Computed values

We ran r2SCAN+D4 on NH4ClO2 [#113] and found that its formation energy is -0.38 eV per atom.
When CsLu5Se8 [#12] is calculated with r2SCAN+rVV10, the formation energy is -2.08 eV per atom.